First-principles data

crystal; case; method; remark; energy relative to the average of the two neighboring charge states (positive if this form is never stable) [eV]
amorphous In-Ga-Zn oxide (In:Ga:Zn = 1:3:2); "O vacancy holding one H (charge 0; as H on metal; the missing O was bonded to 1 In and 2 Ga; nearest metals Ga at 1.8 Å, Ga at 2.0 Å, In at 2.4 Å, Zn at 3.3 Å and In at 3.6 Å)"; hybrid DFT (HSE06); "not checked against measurements; a learned potential made the glass"; 0.36
a-InGaZnO4 (cooling rate 270 K/ps); "O vacancy holding one H (charge 0; as H on metal; the missing O was bonded to 2 In and 1 Zn; nearest metals In at 2.0 Å, Zn at 2.1 Å, In at 2.6 Å, Ga at 3.2 Å and Ga at 3.3 Å)"; hybrid DFT (HSE06); "not checked against measurements; a learned potential made the glass; it may ionize in a larger cell"; 0.99